Calculated properties

At the G0W0@r2SCAN, before the exciton level, Ac$_{4}$O$_{3}$I$_{4}$ (space group No. 25) shows a calculated band gap by G0W0, before the exciton of 1.23 eV. At the G0W0@r2SCAN, before the exciton level, InBaI$_{3}$ (space group No. 62) shows a calculated band gap by G0W0, before the exciton of 4.67 eV.